DFT results

GGA-PBE predicts that hexagonal Gd2O3 (+0.8% strain applied along the [0001] axis) has a maximum site-projected spin moment of 6.772 μ_B, a ΔE vs. the undeformed cell of 0.248 meV per atom and a σ_uniaxial (tensile > 0) of 0.922 GPa. PW91 predicts that CeGa2Al2 (space group I4/mmm) has a maximum site-projected spin moment of 0.622 μ_B. When CeGa2Al2 (I4/mmm) is measured, the ordered moment is 1.2 μB (for Ce).